S substituting for W at the coincidence interface of tetragonal WSi2(110) with Si-terminated 3C-SiC(111), one solute atom per 0.71 nm², matched at 4:9 surface cells, rotated by 0.2°, SiC strained by -1.7% and -2.5% by GGA-PBEsol (remark: the same calculation in r2SCAN missed its lab check; an idealized interface, with no sites tried inside the SiC) → Rice-Wang embrittlement energy per solute atom, signed negative for embrittlers and positive for cohesion enhancers, solute ending up on the WSi$_{2}$ fracture surface -1.61 eV
otherwise H-covered 4H-SiC(000-1) with bilayer steps, reaction SiHCl3(g) → SiCl3* + H* (dissociative adsorption; SiCl3 goes to the C atom and H to the Si atom) at an atom of a step's edge and a top atom bonded to it (bare Si and bare C), 2.62 nm² cell by HSE06-D3(BJ)//r2SCAN+rVV10 (remark: not checked against measurements) → pre-reaction adsorption energy, negative when bound -0.69 eV, E$_{rxn}$ (product vs. separated reactants) -3.50 eV